Calculated properties

formula; system; functional; remark; net areal density of Rh atoms added per cycle at 400 °C [atoms/nm²]
thermal ALD Rh on Rh(211), pulse sequence [RhCl(PF3)2]2 → H2; doses: 10 Pa for 2 s then 100 Pa for 10 s, with 5 s purges; a mean-field microkinetic model on rev-vdW-DF2 (worse than guessing on published processes); "this model missed its lab check; every site acts as a step edge in the model; unlimited, CVD-like growth from an endless supply of gas, with solid Rh2P favoured"; 19